DFT results

compound; symmetry; functional; result
CoLa₂Mg₄Rh; Amm2; DFT (r2SCAN); "magnetisation 0.090 T; spin polarisation at Fermi level -15 %"
EuI₆KRb₂; C2/m; r2SCAN+rVV10; "magnetisation 0.15 T; spin polarisation at Fermi level 99 %"
CrF₆LiZn; P3̄1c; r2SCAN+U; magnetisation 0.37 T
VMoCr2; Fm-3m; DFT (r2SCAN); "magnetisation 0.15 T; spin polarisation at Fermi level -34 %"
AuNi₂Pd₃; P4/mmm; DFT (r2SCAN); "magnetisation 0.37 T; spin polarisation at Fermi level -73 %"
Ge₅SY₈; I4̄; DFT (r2SCAN); "magnetisation 0.067 T; spin polarisation at Fermi level 72 %"
Br₄Cs₂F₂U; C2/m; r2SCAN+U; magnetisation 0.076 T
Ce₂Fe₁₂P₇; P6̄; DFT (r2SCAN); "magnetisation 0.014 T; spin polarisation at Fermi level -47 %"
Cu₉Hf₂Zr; R3̄m; DFT (r2SCAN); "magnetisation 0.067 T; spin polarisation at Fermi level -9 %"
Al₄Ce₃Si₆; P3̄m1; DFT (r2SCAN); "magnetisation 0.13 T; spin polarisation at Fermi level 21 %"
V2MoFe; Fm-3m; DFT (r2SCAN); "magnetisation 0.11 T; spin polarisation at Fermi level 15 %"
Mo₃Ti₄; C2/m; DFT (r2SCAN); "magnetisation 0.044 T; spin polarisation at Fermi level 6 %"
BiBr₆Cr; C2; r2SCAN+U+rVV10; magnetisation 0.14 T
AsBaCo₂P; I4mm; DFT (r2SCAN); "magnetisation 0.14 T; spin polarisation at Fermi level 42 %"
AsEu₄Se₃; I4/mmm; r2SCAN+rVV10; "magnetisation 1.41 T; spin polarisation at Fermi level 100 %"
EuO₁₆V₄Y₃; C222; DFT (r2SCAN); magnetisation 0.22 T